C$_{9}$H$_{14}$BrN in P2$_{1}$ by r²SCAN+rVV10 -> valence-band separation E$_{v1}$ − E$_{v2}$ 0.00 eV
CaLa$_{2}$ZrO$_{6}$ in R$\bar{3}$ by r2SCAN -> valence-band separation E$_{v1}$ − E$_{v2}$ 0.13 eV
CoSc$_{7}$Cl$_{12}$ in R$\bar{3}$ by r2SCAN -> valence-band separation E$_{v1}$ − E$_{v2}$ 0.00 eV
Rb$_{2}$KGaBr$_{4}$ in P2/m by r²SCAN+rVV10 -> valence-band separation E$_{v1}$ − E$_{v2}$ 1.09 eV
Na6CaO4 in P63mc by r2SCAN -> valence-band separation E$_{v1}$ − E$_{v2}$ 0.00 eV
RbLiPtCl6 in P312 by r²SCAN+rVV10 -> valence-band separation E$_{v1}$ − E$_{v2}$ 0.01 eV
CuC$_{5}$NH$_{3}$I$_{4}$ in P$\bar{1}$ by r²SCAN+rVV10 -> valence-band separation E$_{v1}$ − E$_{v2}$ 0.16 eV
NaLi2RhF6 in R3 by r2SCAN -> valence-band separation E$_{v1}$ − E$_{v2}$ 0.00 eV
Tl$_{2}$CaP$_{4}$O$_{12}$ in I$\bar{4}$ by r2SCAN -> valence-band separation E$_{v1}$ − E$_{v2}$ 0.65 eV
Sr$_{3}$(SH)$_{4}$S in P$\bar{3}$m1 by r²SCAN+rVV10 -> valence-band separation E$_{v1}$ − E$_{v2}$ 0.00 eV
Bi2TiO5 in Cmc21 by r2SCAN -> valence-band separation E$_{v1}$ − E$_{v2}$ 0.13 eV
C$_{18}$H$_{14}$FNO$_{3}$S in P$\bar{1}$ by r²SCAN+rVV10 -> valence-band separation E$_{v1}$ − E$_{v2}$ 0.01 eV